Calculated properties

ordered Mg0.5Zn0.5CuGa in P-3m1, trigonal, in the MgIr2ZnGa2 lattice / LDA / near-Fermi-level density of states (DOS, window half-width ≈ 0.2 eV): 0.269 states/eV per atom
ZrMo3C2N2 in Pmmm, orthorhombic / LDA / near-Fermi-level density of states (DOS, window half-width ≈ 0.2 eV): 0.667 states/eV per atom
Ti2Co in I4/mmm, tetragonal / OFR2 / near-Fermi-level density of states (DOS, window half-width ≈ 0.2 eV): 0.805 states/eV per atom / ⟨vF⟩: 3.227 10⁵ m/s / spin polarization near EF: -1.44 % / largest on-site spin moment: 0.792 Bohr magnetons
Ta4ZnAlN2 in P-6m2, hexagonal / HSE06 / near-Fermi-level density of states (DOS, window half-width ≈ 0.2 eV): 0.303 states/eV per atom
CuCd2GaO4 in I-42m, tetragonal / PBEsol / near-Fermi-level density of states (DOS, window half-width ≈ 0.2 eV): 0.331 states/eV per atom / spin polarization near EF: -59.21 % / largest on-site spin moment: 0.117 Bohr magnetons
TiVGe2Si2 in F222, orthorhombic / r2SCAN / near-Fermi-level density of states (DOS, window half-width ≈ 0.2 eV): 0.328 states/eV per atom / isotropically averaged Drude plasma energy: 3.851 eV / bulk resistivity × MFP, directional mean: 19.83 10⁻¹⁶ Ω m²
Nb3Cu2 in I4/mmm, on the lattice of V3Cu2 / PBEsol / near-Fermi-level density of states (DOS, window half-width ≈ 0.2 eV): 0.620 states/eV per atom / isotropically averaged Drude plasma energy: 6.184 eV / intraband plasma frequency ωp (E ∥ ab): 6.500 eV / bulk resistivity × MFP, directional mean: 7.864 10⁻¹⁶ Ω m² / ab-plane ρ × λ: 7.120 10⁻¹⁶ Ω m² / (ρλ)_c: 9.939 10⁻¹⁶ Ω m²
PdNiGe in P4/nmm, tetragonal / r2SCAN+rVV10 / near-Fermi-level density of states (DOS, window half-width ≈ 0.2 eV): 0.158 states/eV per atom